Task: estimate the r2SCAN molecular dynamics result for the recoil ejection of AlF from the surface of rearranged form of amorphous Al2O3 with F, then modified (O replaced by 2 F: 0.9 per nm²) (kick along the outward normal to the group AlF as a whole with ligands that it shared with its neighbours, which has 3 Al-O, 1 Al-F and 1 F-Al bonds to the surface and whose Al lies 3.95 Å below the highest atom, 1.11 nm² cell at 0 K) (remark: not checked against measurements; a learned potential made the glass).
Answer: outward E_kin of AlF after escape (estimate for 27.5 eV recoil) 1.77 eV and outward E_kin of AlF after escape (estimate for 31.51 eV recoil) 7.41 eV